Compound & System & Theory & Remark & Pseudocubic short-axis length [Å] & Middle pseudocubic lattice parameter [Å] & Longest cell edge in the pseudocubic setting [Å] \\
\hline
monoclinic (P21/c) ZrO2 with La on 6.25% of the cation sites and Nb on 6.25% of the cation sites & clamped to the polar phase's (001) plane at -2% biaxial strain, in its own lowest orientation, one quasi-random Zr28La2Nb2O64 cell & PBEsol & not checked against measurements & 4.985 & 5.172 & 5.431 \\
t-Hf₀.₅Zr₀.₅O₂:Sm (P42/nmc) with 18.8% Sm on the cation sublattice and 4.69% charge-compensating V_O on the O sublattice & stress-free, Hf₁₃Zr₁₃Sm₆O₆₁ SQS supercell, one configuration & r2SCAN & not checked against measurements; the tetragonal cell is distorted, and is tetragonal only on average; nearer to cubic than to tetragonal & 5.165 & 5.175 & 5.190 \\
monoclinic (P21/c) HfO2 with Sn on 3.12% of the cation sites & stress-free, one quasi-random Hf31SnO64 cell & LDA & not checked against measurements & 5.049 & 5.140 & 5.218 \\
antipolar orthorhombic (Pbca) ZrO2 with Nb on 3.12% of the cation sites and N on 1.56% of the anion sites & stress-free, one quasi-random Zr31NbO63N cell & LDA & not checked against measurements & 4.981 & 5.026 & 5.210 \\
tetragonal (P42/nmc) HfO2 with W on 6.25% of the cation sites and compensating vacancies on 3.12% of the cation sites & stress-free, one quasi-random Hf29W2O64 cell & PBEsol & not checked against measurements; the tetragonal cell is distorted, and is tetragonal only on average & 5.053 & 5.066 & 5.206 \\
polar orthorhombic HfO₂ with Si substituting for 6.25% of the cations & coherent with the (111) plane of the polar phase at 0% biaxial strain, in its own most stable orientation, one SQS supercell (Hf₃₀Si₂O₆₄) & r2SCAN & not checked against measurements & 4.991 & 5.025 & 5.309 \\
tetragonal (P42/nmc) Hf₀.₅Zr₀.₅O₂ doped with Ca on 3.12% of the cation sites, with compensating vacancies on 1.56% and uncompensated vacancies on 3.12% of the O sites & stress-free, Zr₁₆Hf₁₅CaO₆₁ SQS supercell, one configuration & r2SCAN+rVV10 & not checked against measurements & 5.072 & 5.075 & 5.164 \\
antipolar Pbca-Hf₀.₅Zr₀.₅O₂ with 1.56% O-site vacancies that are not charge-compensated & coherent with the (001) plane of the polar phase at -2% biaxial strain, in its own most stable orientation, one SQS supercell (Hf₁₆Zr₁₆O₆₃) & LDA & not checked against measurements & 4.897 & 5.093 & 5.195 \\
Al,Ti-codoped t-HfO₂ (P42/nmc) with 6.25% Al and 3.12% Ti on the cation sublattice and 1.56% of O sites vacant for charge compensation & stress-free, Hf₂₉Al₂TiO₆₃ SQS supercell, one configuration & PBEsol & not checked against measurements; the tetragonal cell is distorted, and is tetragonal only on average & 5.034 & 5.045 & 5.163 \\
monoclinic HfO₂, space group P21/c, doped with lanthanum (6.25% of cation sites) and containing 1.56% compensating oxygen vacancies & coherent with the (001) plane of the polar phase at +3% biaxial strain, in its own most stable orientation, one SQS supercell (Hf₃₀La₂O₆₃) & PBEsol & not checked against measurements & 5.106 & 5.195 & 5.417 \\
t-HfO₂:Ca (P42/nmc) with 6.25% Ca on the cation sublattice and 3.12% charge-compensating V_O on the O sublattice & coherent with the (001) plane of the polar phase at -2% biaxial strain, in its own most stable orientation, one SQS supercell (Hf₃₀Ca₂O₆₂) & LDA & not checked against measurements; the tetragonal cell is distorted, and is tetragonal only on average & 4.881 & 5.086 & 5.096 \\
monoclinic (P21/c) HfO2 with La on 18.8% of the cation sites and compensating vacancies on 4.69% of the O sites & stress-free, one quasi-random Hf26La6O61 cell & LDA & not checked against measurements & 5.162 & 5.217 & 5.286 \\